According to DFT-LDA, HfZr2CN2 (C2/m) has a density of states within about 0.4 eV of the Fermi energy of 0.274 states/eV per atom.
At the GGA-PBEsol level, PbSiGe2 (P-4m2) (-3% axial strain in the [110] direction) shows a density of states within about 0.4 eV of the Fermi energy of 0.162 states/eV per atom, a strain energy Es of 4.335 meV per atom and a uniaxial stress (+ tensile, − compressive) of -1.651 GPa.
According to GGA-PBE, Zr2Si6C5Ge3 (P3m1) has a density of states within about 0.4 eV of the Fermi energy of 0.249 states/eV per atom.
According to GGA-PBEsol, TaMo2CuAl7 (Cm) has a density of states within about 0.4 eV of the Fermi energy of 0.412 states/eV per atom.